Computed values

tetragonal ruthenium tantalum oxide RuTaO4 (I41md, no. 109) was studied in r2SCAN, where its formation energy per atom equals -2.22 eV/atom.
orthorhombic potassium copper vanadium telluride K2CuVTe4 (Fddd, no. 70) was studied in r2SCAN, where its formation energy per atom equals -0.73 eV/atom.
Within r2SCAN+rVV10, tetragonal zinc tin sulfide Zn2SnS4 (I-4, no. 82) is found to have a formation energy per atom of -0.73 eV/atom.
tetragonal KAu2Cd4 intermetallic (P42/mnm, no. 136) was studied in r2SCAN, where its formation energy per atom equals -0.27 eV/atom.
Within r2SCAN, monoclinic Fe3 S2 Se4 (Pm, no. 6) is found to have a formation energy per atom of -0.34 eV/atom.
Within optB86b-vdW, rhombohedral indium selenide In3Se4 (R-3m, no. 166) is found to have a formation energy per atom of -0.51 eV/atom.
SrHf4Se8 (R-3m) was studied in r2SCAN, where its formation energy per atom equals -1.65 eV/atom.
Within PBEsol, eta-Mo3Co3N is found to have a formation energy per atom of -0.23 eV/atom.
Within r2SCAN, hexagonal calcium aluminum nitride Ca3AlN3 (P63/m, no. 176) is found to have a formation energy per atom of -1.14 eV/atom.
Within r2SCAN, trigonal rubidium gallium oxide Rb2Ga4O7 (P-31m, no. 162) is found to have a formation energy per atom of -2.02 eV/atom.
Within r2SCAN, Th2Mn12P7 (P-6) is found to have a formation energy per atom of -0.72 eV/atom.
rhombohedral lanthanum neodymium oxide La3NdO6 (R-3, no. 148) was studied in HSE06, where its formation energy per atom equals -3.50 eV/atom.
cubic lithium copper titanium telluride LiCu3TiTe4 (P-43m, no. 215) was studied in r2SCAN, where its formation energy per atom equals -0.54 eV/atom.
Ga5GeSb3Te (P1) was studied in r2SCAN+rVV10, where its formation energy per atom equals -0.21 eV/atom.
tetragonal silver cadmium gallium telluride AgCd2GaTe4 (I-4, no. 82) was studied in r2SCAN+rVV10, where its formation energy per atom equals -0.40 eV/atom.
Within r2SCAN, hexagonal Ca3Au2In3 intermetallic (P-62m, no. 189) is found to have a formation energy per atom of -0.68 eV/atom.
Within r2SCAN, V4AlSiC2 (P-6m2) is found to have a formation energy per atom of -0.59 eV/atom.
Within r2SCAN, SrLaN2 (C2/m) is found to have a formation energy per atom of -1.06 eV/atom.
Within r2SCAN+rVV10, triclinic Ge2 Na4 Se5 (P-1, no. 2) is found to have a formation energy per atom of -0.95 eV/atom.
Ti2NbO6 (P-31m) was studied in r2SCAN, where its formation energy per atom equals -3.10 eV/atom.
tetragonal Ge1 In2 N4 Zn1 (I-42m, no. 121) was studied in r2SCAN+rVV10, where its formation energy per atom equals -0.23 eV/atom.
monoclinic Nb1 O20 Sb4 V3 (P2, no. 3) was studied in r2SCAN+rVV10, where its formation energy per atom equals -1.89 eV/atom.
Within r2SCAN, hexagonal scandium manganese silicide Sc2Mn3Si (P63/mmc, no. 194) is found to have a formation energy per atom of -0.37 eV/atom.
monoclinic Fe3Ga4 intermetallic (C2/m, no. 12) was studied in r2SCAN, where its formation energy per atom equals -0.11 eV/atom.
Within r2SCAN+U, monoclinic As2 Co1 O6 Tc1 (C2/c, no. 15) is found to have a formation energy per atom of -1.40 eV/atom.
hexagonal nickel hafnium antimonide Ni2HfSb (P63/mmc, no. 194) was studied in r2SCAN, where its formation energy per atom equals -0.26 eV/atom.
cubic copper tantalum niobium selenide Cu24Ta7NbSe32 (P-43m, no. 215) was studied in r2SCANh, where its formation energy per atom equals -0.66 eV/atom.
Within r2SCAN, orthorhombic zirconium aluminum carbide Zr4AlC2 (Cmcm, no. 63) is found to have a formation energy per atom of -0.73 eV/atom.
2H delafossite AgAlO2 was studied in r2SCAN+rVV10, where its formation energy per atom equals -2.22 eV/atom.
Within r2SCAN, monoclinic N1 S42 Sc30 (Pm, no. 6) (non-spin-polarized) is found to have a formation energy per atom of -2.12 eV/atom.
Within r2SCAN, cubic scandium antimonide Sc4Sb3 (I-43d, no. 220) is found to have a formation energy per atom of -1.02 eV/atom.
monoclinic Li2SnO3 (C2/c) was studied in HSE06, where its formation energy per atom equals -1.91 eV/atom.